First-principles data

| formula | symmetry | case | method | remark | result |
|---|---|---|---|---|---|
| one zirconium atom on an unsupported 1H-phase MoSe<sub>2</sub> monolayer with one selenium vacancy on the upper side | - | - | RPBE on r2SCAN+rVV10 geometries | not checked against measurements; from below, a trap on the path costs more to leave; the highest hop lies on one face, not in the crossing; assumes that the spin changes freely | ΔE‡ for downward passage through the sheet, relative to the landing site on the upper face 4.34 eV; through-sheet diffusion barrier from below, starting at the landing site 0.65 eV |
| the reaction RuCl4* → RuCl3* + Cl* on Al-terminated RuAl(100) precovered with 2.8 CH3CH(CH2)CH3 per nm² | - | 1.07 nm² cell | r2SCAN+rVV10//rev-vdW-DF2 | the same calculation in rev-vdW-DF2 missed its lab check on clean surfaces' barriers; may be bound too weakly, as this method favours another spin | transition-state energy relative to the gas-phase reactant -5.39 eV; change in apparent activation energy relative to the clean surface, both measured from the gas phase 1.08 eV |
| monoclinic Ga<sub>2</sub>O<sub>3</sub> | - | F<sub>O</sub>–Li<sub>Ga</sub>, charge +2, spin 3/2, on the Ga site with 4 O at a mean 1.84 Å and the O site with 4 Ga at a mean 2.01 Å, about Cs symmetry, nucleus: Ga with 6 O at 1.93 to 2.06 Å, 2.02 Å from the atom with the most spin, mean of 2 alike | HSE | the ground state is unsure; the isotropic part lacks core polarization | A<sub>iso</sub>(⁶⁹Ga) -21.0 MHz; axial hyperfine coupling constant b of ⁶⁹Ga (with A∥ = a + 2b) -0.22 MHz |
| Mo segregated to the Ir(111)/Ru(0001) coherent interface | - | substituted for Ir at a distance of 3.3 Å from the interface, solute areal density 1/(0.77 nm²), lattice-matched with 1:1 surface cells at a relative rotation of 0°, Ru lattice strained 0.5% and 0.5% | r²SCAN | not checked against measurements; an idealized interface, with no sites tried inside the Ru | segregation energy relative to a substitutional site in bulk Ir (negative = favorable segregation) 0.18 eV |
| polar orthorhombic (Pca21) HfO<sub>2</sub> with Sc on 6.25% of the cation sites and V on 6.25% of the cation sites | - | unstressed, one Hf<sub>28</sub>Sc<sub>2</sub>V<sub>2</sub>O<sub>64</sub> SQS, +P to −P along the lowest unconstrained path located, 32 f.u. switched | HSE06 on r2SCAN+rVV10 geometries | not checked against measurements | activation barrier for ferroelectric switching 19.0 meV per formula unit |
| bulk crystalline AgCl | Fm-3m | etch reaction AgCl(s) + H(Me2amd)(g) → Ag(Me2amd)(g) + HCl(g) (Me2amd = N,N'-dimethylacetamidinate) | RPBE//r2SCAN+rVV10 | only r2SCAN+rVV10 has a lab check's verdict | energy change of the overall reaction per etched atom 2.19 eV |
| solid Li2(hmds)2(C4H10O)2 (C4H10O has SMILES CCOCC) | - | molecular solid crystallizing in P-4n2, primitive cell containing 2 formula units | PBE0-D4//rev-vdW-DF2 | the same calculation in rev-vdW-DF2 missed its lab check on differences between like compounds; melting and decomposition are ignored; this method overstates metal-organics' vapor pressures, on average over tenfold; a very soft mode may overstate the entropy and pressure | log₁₀[p<sub>vap</sub>(25 °C)/Pa] -3.1; log₁₀[p<sub>vap</sub>(125 °C)/Pa] 2.3; log₁₀[p<sub>vap</sub>(175 °C)/Pa] 4.1; log₁₀[p<sub>vap</sub>(225 °C)/Pa] 5.5; T<sub>subl</sub> at p<sub>sat</sub> = 1 Torr 394 K |
| amorphous In<sub>2</sub>O<sub>3</sub> (a-In<sub>2</sub>O<sub>3</sub>) | - | In atom (bonded to 6 O; 3.24 Å from the defect) at two interstitial H from a split H2 (charge 0; as one H on metal and a hydroxyl; the metals nearest to either H are In at 1.7 Å, In at 2.7 Å, In at 2.8 Å, In at 2.9 Å and In at 3.2 Å) | r²SCAN | not checked against measurements; a learned potential made the glass; includes a lasting rearrangement of the glass; with the core hole its sign may differ | initial-state ΔBE(In 1s) vs. the In mean in the defect-free film 0.12 eV; ΔE<sub>B</sub>(In 1s, initial state) with respect to the same site in the defect-free cell -0.16 eV |
| β-Si<sub>3</sub>N<sub>4</sub>(0001) with 6.0 NH<sub>2</sub> and 6.0 NH per nm² after 6.0 NH<sub>2</sub> per nm² were exchanged for F | - | one impact of a neutral 25 eV Ar atom, normal incidence aimed 0.14 Å from H and 0.53 Å from N, these being 0.7 Å above and 0.2 Å below the top respectively, slab at 0 K, at F<sub>max</sub> on the projectile | RPBE on r2SCAN geometries | not checked against measurements; one trajectory, not a mean | potential energy V (zero for the slab at rest with the projectile far away) 12.11 eV |
| wurtzite GaN | P63mc | Ge on Ga's site next to interstitial F, charge +1, spin 1/2, about C1 symmetry, nucleus: N with 4 Ga at 1.94 to 1.97 Å, 2.74 Å from the atom with the most spin | r2SCAN on HSE06 geometries | this charge is never the stable one | ¹⁴N NQCC 0.22 MHz; spin density integrated over the atom's Voronoi cell 0.084 electrons |
| one N atom on free-standing graphene with a Stone-Wales defect | - | - | HSE06-D3(BJ) on r2SCAN+rVV10 geometries | r2SCAN+rVV10 missed the one such barrier measured; bonds of the sheet break open; only between two bound sites, not for getting free; leaving the opening costs more; partly strain, at r2SCAN+rVV10's lattice constant | barrier to pass through the sheet from its deepest site 2.37 eV |
| diamond cubic Si | Fd-3m, no. 227 | C<sub>Si</sub>–Te<sub>Si</sub>, charge +1, spin 1/2, about C3v symmetry, nucleus: Si with 4 Si at 2.35 to 2.36 Å, 5.51 Å from the atom with the most spin, mean of 3 alike | r2SCAN on HSE06 geometries | sensitive to the k-mesh | spin density integrated over the atom's Voronoi cell 0.014 electrons |
| a single Ni adatom on Ta(110) under 3% of biaxial compression | - | - | r2SCAN+rVV10 | - | d<sub>TS</sub>(ad–Ta), shortest, lowest-barrier hop 2.37 Å; adatom height at the transition state of the easiest hop, relative to the clean surface's outermost atom 1.81 Å; q<sub>Bader</sub> at the saddle point of the easiest hop -0.59 e; Hirshfeld spin moment (absolute value) of the diffusing adatom at the top of the lowest hopping barrier 0.00 μB |
| amorphous In-Zn oxide (In:Zn = 1:2) | - | Zn atom (bonded to 4 O; 2.24 Å from the defect) at interstitial H (charge -1; as a hydroxyl; nearest metals Zn at 2.2 Å, Zn at 2.2 Å, Zn at 2.6 Å, In at 2.7 Å and In at 2.9 Å) | HSE06 on r2SCAN geometries | such values missed their lab check; a learned potential made the glass; it may ionize in a larger cell; metals trap two of the electrons, and in HSE06 such forms are almost never as stable as charge +1 | ⁶⁷Zn NMR quadrupolar coupling parameter C_Q 22.2 MHz |
| hydroxylated monoclinic HfO2(-111), with 2.3 terminal OH, 2.3 bridging OH and 2.3 H2O per nm² | - | C atom (bonded to 3 H and C; one of 2 alike) of intact adsorbed iPrOH, coverage 0.76 per nm² | HSE06 ΔSCF on r2SCAN+rVV10 geometries | not checked against measurements | C 1s core-level shift (CLS) relative to C bonded to 3 H and C in gas-phase iPrOH, averaged over 2 such atoms -0.40 eV |
| hexagonal TiB<sub>2</sub> | P6/mmm, no. 191 | Mg<sub>i</sub> | r²SCAN | not checked against measurements; may not be converged with the cell's size; it pushes an atom of B off its site | heat of solution of Mg from bulk magnesium 11.94 eV |
| reaction Al(N(CH3)2)(Cp)* → Al(N(CH3)2)* + (Cp)* on Al/Cu-terminated η2-CuAl(001) (axes b < c < a) | - | - | r2SCAN+rVV10//rev-vdW-DF2 | the same calculation in rev-vdW-DF2 missed its lab check | reaction barrier measured from the adsorbed reactant 0.53 eV |
| C | Fd-3m | C vacancy at the Lomer edge dislocation, Burgers vector 1/2⟨110⟩, line along ⟨110⟩, glide plane (001), core structure: 5/7 ring, one defect per 10.1 Å of line | HSE06 on r2SCAN geometries | not checked against measurements; the crystal between the cell's cores is strongly sheared | most stable charge state at the dislocation core with the Fermi level at mid-gap -1 e; equilibrium charge state q in the bulk for E<sub>F</sub> = E<sub>VBM</sub> + E<sub>g</sub>/2 -1 e; charge transition level ε(+2/+1) at the dislocation core, relative to the bulk VBM 0.22 eV; charge transition level ε(+1/0) at the dislocation core, relative to the bulk VBM 0.51 eV; charge transition level ε(0/-1) at the dislocation core, relative to the bulk VBM 2.26 eV; charge transition level ε(-1/-2) at the dislocation core, relative to the bulk VBM 3.64 eV |
| addition CrO<sub>2</sub>Cl<sub>2</sub>(g) + NH<sub>3</sub>(g) → Cr(NH<sub>2</sub>O)(OH)Cl<sub>2</sub>(g) | - | - | PW6B95-D3(BJ)//ωB97X-D3(BJ) | not checked against measurements | ΔH<sub>r</sub>(T = 298 K) -87.6 kJ/mol |
| oxygen vacancy near the interface of germanium (001) with HfO<sub>2</sub> | - | 3.4 Å into the amorphous HfO2 from interface 1, the upper (001) face of Ge against HfO2, at a site bonded to 3 Hf, Fermi level at the VBM of Ge, against O2 molecules | r²SCAN | one site in one model; a lower structure may be missing; not checked against measurements | formation energy, charge state +2 2.44 eV |
| gas-phase oxidative addition Ir(EtCp) + HBr → IrH(EtCp)Br | - | - | ωB97M-V//ωB97X-D3(BJ) | this method missed its lab check on transition metals' reaction enthalpies; strong spin-orbit coupling is left out | ΔH<sub>r</sub>(T = 298 K) -363.8 kJ/mol; ΔG<sub>r</sub> at 1 bar and 100 °C -301.3 kJ/mol; ΔG<sub>r</sub> at 1 bar and 200 °C -284.0 kJ/mol; ΔG<sub>r</sub> at 1 bar and 300 °C -266.7 kJ/mol; ΔG<sub>r</sub> at 1 bar and 400 °C -249.4 kJ/mol |
| Al dopant on the Hf site at the 180° (010) domain wall in orthorhombic Pca2_1 HfO<sub>2</sub> | - | same tetragonal pattern either side, aligned polar layers, biaxial strain of +1% across the polar axis, charge state -1, defect position (0, 0, 0) relative to the non-polar parent cell, one defect per 53 Å² of wall | HSE06 on r2SCAN+rVV10 geometries | not checked against measurements; uncorrected for its images' field, which can attract the wall | defect-to-DW binding energy (positive means attraction) 0.546 eV; absolute energy difference between the two domains 0.001 eV |
| AlSb (F-43m) with a substitutional germanium concentration of 1.1×10²¹ cm⁻³ (6.25% of the aluminum sublattice) | - | periodic dopant array, charge state q = 0, cell fixed to the undoped r2SCAN+rVV10 lattice, no SOC | LAK on r2SCAN geometries | not checked against measurements | mag. moment/dopant 0.88 μB; atom-resolved magnetic moment M(Ge) 0.12 μB; local magnetic moment on the neighbors of Ge 0.34 μB |
| dimerized Ge(100)-(2×1) with one terminal Ge-H bond per dimer atom | - | etch step (*Ge)GeBr3 → *GeBr + GeBr2(g) (GeBr2 leaving; once the site has reacted with 2 HBr), periodic slab with a lateral area of 1.28 nm² | r2SCAN+rVV10 | the saddle covers only part of the step | μ<sub>⊥</sub>(TS) − μ<sub>⊥</sub>(initial surface) per cell, positive toward the vacuum -0.22 e Å; net charge on the reacting Br atom at the transition state from Hirshfeld population analysis -0.07 e |